clean (110) facet of W, tris(cyclopentadienyl)lanthanum adsorbed on a full inhibitor layer of (dimethylamino)trimethylsilane (bound by SiMe3(NMe2) → SiC5H14N* + ½ H2; 2.0 per nm²), less one molecule per cell,, 1.48 nm² supercell / rev-vdW-DF2//r2SCAN+rVV10 (remark: not checked against measurements) / E_ads of the molecule (negative = bound): -2.26 eV
TiN(100) (clean surface), tricarbonyl(cycloheptatriene)molybdenum adsorbed on a full inhibitor layer of trimethoxy(propyl)silane (bound by Si(nPr)(OMe)3 → SiC5H13O2* + CH3O*; 1.7 per nm²), less one molecule per cell,, 1.78 nm² supercell / optB88-vdW//r2SCAN+rVV10 (remark: not checked against measurements) / E_ads of the molecule (negative = bound): -1.81 eV
amorphous SiO2 with 4.1 OH/nm², dicarbonyl(methylcyclopentadienyl)(nitrosyl)molybdenum adsorbed on a full inhibitor layer of acetic acid (bound by AcOH + OH* → C2H3O2* + H2O; 3.4 per nm²), 1.45 nm² supercell / optB88-vdW//r2SCAN+rVV10 (remark: not checked against measurements; one patch of a glass that a learned potential made; the slab has a lower form) / E_ads of the molecule (negative = bound): -0.96 eV
amorphous HfO2 with 6.7 F per nm², methoxo(methyl)bis(methylcyclopentadienyl)hafnium adsorbed, 1.19 nm² cell / r2SCAN+rVV10 (remark: not checked against measurements; one patch of a glass that a learned potential made; the slab has a lower form) / E_ads of the molecule (negative = bound): -2.00 eV
clean (10-10) facet of Ru, MoOCl4 adsorbed, 0.92 nm² supercell / r2SCAN+rVV10 (remark: a bond of the adsorbed molecule is much longer than in the gas; r2SCAN+rVV10's magnetism here may be an artefact) / E_ads of the molecule (negative = bound): -6.32 eV
amorphous MoO3 with 4.1 OH per nm² (a model of molybdenum's native oxide), MoCl5 adsorbed on a full inhibitor layer of butylphosphonic acid (bound by BuPO3H2 + OH* → PC4H10O3* + H2O; 3.4 per nm²), less one molecule per cell,, 1.46 nm² cell / rev-vdW-DF2//r2SCAN+rVV10 (remark: not checked against measurements; includes a rearrangement of the surface; one patch of a glass that a learned potential made; the reference layer relaxed to a lower form) / E_ads of the molecule (negative = bound): -0.94 eV
clean (110) facet of Mo, MoCl5 adsorbed on a full inhibitor layer of (dimethylamino)dimethyl(3,3,3-trifluoropropyl)silane (bound by SiMe2(C2H4CF3)(NMe2) → SiC7H15NF3* + ½ H2; 2.0 per nm²), 1.54 nm² supercell / rev-vdW-DF2//r2SCAN+rVV10 (remark: not checked against measurements; the adsorbed precursor is ionized, so this holds only at about one per cell) / E_ads of the molecule (negative = bound): -1.67 eV
clean (111) facet of Cu, (1-ethyl-1,4-cyclohexadiene)(ethylbenzene)ruthenium adsorbed on a full inhibitor layer of butanethiol (bound by BuSH → C4H9S* + ½ H2; 6.1 per nm²), less one molecule per cell,, 1.48 nm² supercell / optB88-vdW//r2SCAN+rVV10 (remark: not checked against measurements) / E_ads of the molecule (negative = bound): -0.92 eV
clean (0001) facet of Co, tris(acetylacetonato)ruthenium adsorbed, 1.47 nm² supercell / RPBE//r2SCAN+rVV10 (remark: not checked against measurements; crowded by its periodic images; the adsorbed molecule has a nearly broken bond) / E_ads of the molecule (negative = bound): 2.09 eV